Calculated properties

| formula | space group | functional | remark | largest on-site spin moment [Bohr magnetons] |
|---|---|---|---|---|
| TiPS3 | R-3 | DFT-LDA | doubtful | 0.000 |